According to r²SCAN, an In atom (bonded to 4 O; to 5 O without the defect; 3.09 Å from the defect) at an O vacancy holding one H (charge -1; as H on metal; the missing O was bonded to 1 In, 1 Ga and 2 Zn; nearest metals Ga at 1.7 Å, Zn at 2.0 Å, Zn at 2.4 Å, In at 3.1 Å and Ga at 3.2 Å) in InGaZnO4 (amorphous) (remark: not checked against measurements; a learned potential made the glass; it may ionize in a larger cell; metals trap two of the electrons, and in HSE06 such forms are almost never as stable as charge +1; without the cell's charged background, about 0.2 eV higher per unit of positive charge; with the core hole its sign may differ) has an In 1s BE shift (initial state only) vs. mean In BE of the defect-free film of -0.03 eV and a defect-induced initial-state shift in the In 1s binding energy of the same atom of 0.30 eV.
According to r²SCAN, an In atom (bonded to 5 O; 3.24 Å from the defect) at an O vacancy holding two H (charge 0; as two H on metals; the missing O was bonded to 2 In, 1 Ga and 1 Zn; nearest metals Ga at 2.0 Å, In at 2.4 Å, Zn at 2.4 Å, In at 2.5 Å and In at 3.2 Å) in In-Ga-Zn oxide (amorphous, 4:1:1 metal atomic ratio) (remark: not checked against measurements; a learned potential made the glass; with the core hole its sign may differ) has an In 1s BE shift (initial state only) vs. mean In BE of the defect-free film of -0.17 eV and a defect-induced initial-state shift in the In 1s binding energy of the same atom of -0.37 eV.
At the r²SCAN level, an In atom (bonded to 7 O; to 6 O without the defect; 3.57 Å from the defect) at interstitial H (charge -1; as a hydroxyl; nearest metals Ga at 2.4 Å, In at 2.8 Å, In at 3.0 Å, In at 3.1 Å and In at 3.1 Å) in In-Ga-Zn oxide (amorphous, 10:1:1 metal atomic ratio) (remark: not checked against measurements; a learned potential made the glass; metals trap two of the electrons, and in HSE06 such forms are almost never as stable as charge +1; includes a lasting rearrangement of the glass; without the cell's charged background, about 0.2 eV higher per unit of positive charge; with the core hole its sign may differ) shows an In 1s BE shift (initial state only) vs. mean In BE of the defect-free film of -0.21 eV and a defect-induced initial-state shift in the In 1s binding energy of the same atom of -0.03 eV.
At the r²SCAN level, an In atom (bonded to 5 O; 2.89 Å from the defect) at interstitial H (charge +1; as a hydroxyl; nearest metals Zn at 2.4 Å, In at 2.7 Å, In at 2.9 Å, In at 2.9 Å and In at 2.9 Å) in amorphous In-Ga-Zn oxide (In:Ga:Zn = 5:1:3) (remark: not checked against measurements; a learned potential made the glass; includes a lasting rearrangement of the glass; without the cell's charged background, about 0.2 eV higher per unit of positive charge; with the core hole its sign may differ) shows an In 1s BE shift (initial state only) vs. mean In BE of the defect-free film of -0.25 eV and a defect-induced initial-state shift in the In 1s binding energy of the same atom of -0.14 eV.
According to r²SCAN, an In atom (bonded to 5 O; 3.33 Å from the defect) at an O vacancy holding one H (charge +1; as H on metal; the missing O was bonded to 3 In; nearest metals In at 2.0 Å, In at 2.5 Å, Zn at 2.8 Å, In at 2.9 Å and In at 3.3 Å) in In-Ga-Zn oxide (amorphous, 4:2:3 metal atomic ratio) (remark: not checked against measurements; a learned potential made the glass; without the cell's charged background, about 0.2 eV higher per unit of positive charge; with the core hole its sign may differ) has an In 1s BE shift (initial state only) vs. mean In BE of the defect-free film of 0.12 eV and a defect-induced initial-state shift in the In 1s binding energy of the same atom of -0.06 eV.
According to r²SCAN, an In atom (bonded to 6 O; 2.84 Å from the defect) at interstitial H (charge -1; as a hydroxyl; nearest metals In at 2.6 Å, In at 2.7 Å, In at 2.8 Å, In at 2.8 Å and In at 3.1 Å) in In2O3 (amorphous) (remark: not checked against measurements; a learned potential made the glass; it may ionize in a larger cell; metals trap two of the electrons, and in HSE06 such forms are almost never as stable as charge +1; includes a lasting rearrangement of the glass; without the cell's charged background, about 0.2 eV higher per unit of positive charge; with the core hole its sign may differ) has an In 1s BE shift (initial state only) vs. mean In BE of the defect-free film of 0.28 eV and a defect-induced initial-state shift in the In 1s binding energy of the same atom of 0.18 eV.
According to r²SCAN, an In atom (bonded to 6 O; 3.05 Å from the defect) at interstitial H (charge -1; as a hydroxyl; nearest metals Ga at 2.4 Å, Ga at 2.5 Å, Ga at 2.5 Å, Ga at 2.8 Å and In at 2.9 Å) in amorphous In-Ga oxide (In:Ga = 1:1) (remark: not checked against measurements; a learned potential made the glass; it may ionize in a larger cell; metals trap two of the electrons, and in HSE06 such forms are almost never as stable as charge +1; includes a lasting rearrangement of the glass; without the cell's charged background, about 0.2 eV higher per unit of positive charge; with the core hole its sign may differ) has an In 1s BE shift (initial state only) vs. mean In BE of the defect-free film of 0.04 eV and a defect-induced initial-state shift in the In 1s binding energy of the same atom of -0.07 eV.
At the r²SCAN level, an In atom (bonded to 5 O; 3.92 Å from the defect) at an O vacancy (charge 0; the missing O was bonded to 1 In, 1 Ga and 1 Zn; nearest metals Ga at 1.5 Å, In at 1.9 Å, Zn at 2.5 Å, Ga at 3.4 Å and Zn at 3.5 Å) in In-Ga-Zn oxide (amorphous, 2:1:1 metal atomic ratio) (remark: not checked against measurements; a learned potential made the glass; with the core hole its sign may differ) shows an In 1s BE shift (initial state only) vs. mean In BE of the defect-free film of 0.14 eV and a defect-induced initial-state shift in the In 1s binding energy of the same atom of -0.30 eV.